{"formula": "initially clean Ge(100)-p(2×2) (asymmetric dimers) with 6.3 O/nm² added", "case": "recoil ejection of GeO from the surface, kick along the outward normal to the group GeO as a whole with ligands that it shared with its neighbours, which has 1 Ge-O and 1 O-Ge bonds to the surface and whose Ge is outermost, 1.28 nm² cell at 0 K, one trajectory after a recoil of 7.037 eV", "xc": "r2SCAN molecular dynamics", "maximum restoring force on GeO [eV/Å]": 5.22, "Δz(GeO) at peak force [Å]": 0.630, "θ of ejected GeO (from the normal, on clearing the surface) [degrees]": 37, "in-plane translational energy of GeO on leaving the surface [eV]": 0.28, "kinetic energy of GeO in its center-of-mass frame as it clears the surface [eV]": 0.12, "kinetic energy E_k of the slab as the GeO comes free of the surface [eV]": 0.75}